Crystal  Symmetry  Case  Functional  Remark  Result
Ba15CaCu8O24  C2  -  HSE06  -  D_calc 6.19 g cm⁻³; formation energy with respect to competing phases 15 meV per atom
3C-GaP  -  -  DD-r²SCANH with spin-orbit coupling  -  bandgap difference (lowest direct − fundamental, DD-r2SCANH) 0.56 eV
Ca2YW2O8(AsO4)  I41/a  -  r²SCAN+rVV10  -  heat of formation -2.84 eV atom⁻¹
MgO5Zn4  P3m1, trigonal  -  r²SCAN+rVV10  -  me* 0.29 mₑ
CaSi2Zn2  I4/mmm, tetragonal  -  r²SCAN+rVV10  -  V/N 17.7 Å³/atom
LaPd6Te2  I4mm, tetragonal  -  r2SCAN  -  modulus of rigidity 23 GPa; Young's modulus 65 GPa
La2MgNiO6  R-3, rhombohedral  -  r²SCAN+rVV10  -  modulus of rigidity 76 GPa; Young's modulus 199 GPa
BaDyCuTe3  Cmcm  -  r²SCAN+rVV10  -  V/N 30.7 Å³/atom
CdMg3Se4  P-43m, cubic  silver at an interstitial site  r²SCAN+rVV10  may include the filling of a band  binding energy of a single interstitial Ag atom -2.53 eV
CdZn3Te4  I-42m  -  HSE06+D3  -  heat of formation -0.51 eV atom⁻¹
In3Se  R-3m  -  r²SCAN+rVV10  -  V/N 26.1 Å³/atom
(10-1) Cu2O11Ta4 surface  C2/c, monoclinic  -  r2SCAN  -  surface energy 1.08 J/m2